{"compound": "HfSTe", "system": "two-dimensional structure, strained -1.2% along both in-plane axes", "method": "PBEsol", "remark": "doubtful", "WF [eV]": 4.64}
{"compound": "In2SeS", "space_group": "No. 187", "method": "GW (G₀W₀@PBEsol)", "theoretical bandgap energy [eV]": 1.00}
{"compound": "PbSe", "system": "two-dimensional structure, uniaxial strain of -0.5% in the sheet plane, transverse to the shortest primitive vector", "method": "r2SCAN", "energy relative to the unstrained structure [meV per atom]": 0.151, "uniaxial stress (tension positive) [N/m]": -0.175}
{"compound": "hexagonal BN", "system": "+3% biaxial (0001) strain at constant perpendicular cell length", "method": "GFN1-xTB (tight binding)", "energy relative to the unstrained structure [meV per atom]": 51.19, "mean in-plane stress (negative in compression) [GPa]": 27.63}
{"compound": "ZrTi3V2N6", "space_group": "No. 25", "method": "WC", "remark": "doubtful: it includes the strain energy of another functional's geometry", "formation energy from the elements [eV per atom]": -1.59}
{"compound": "PbNaO2", "space_group": "No. 123", "method": "PBEsol", "remark": "doubtful", "minimum optical phonon frequency ω_min at the Γ point (imaginary modes negative) [cm^-1]": 81.04}
{"compound": "1T-NiTe2", "method": "LDA", "remark": "without LO-TO splitting", "highest Γ-point phonon frequency [cm^-1]": 226}
{"compound": "hcp Zn", "space_group": "No. 194", "system": "at 2 gigapascals", "method": "SCAN", "electronic density of states near the Fermi level (within about 0.2 eV) [states/eV per atom]": 0.165, "average Fermi velocity [10⁵ m/s]": 15.04}
{"compound": "Cs2PbO3", "space_group": "No. 63", "system": "ε_biax = +3% in the (001) plane", "method": "PBE", "average volume per atom [Å³ per atom]": 25.0}
{"compound": "CdZnNbVO7", "space_group": "No. 1", "system": "ε_biax = -3% in the (001) plane", "method": "r²SCAN+rVV10", "CBM effective mass [m0]": 2.11}
{"compound": "HfW2CrN2", "space_group": "No. 99", "method": "SevenNet-0 (machine-learned potential)", "average volume per atom [Å³ per atom]": 11.7}
{"compound": "K2Si4O9", "space_group": "No. 2", "method": "HSE06", "theoretical Eg (direct) [eV]": 6.297}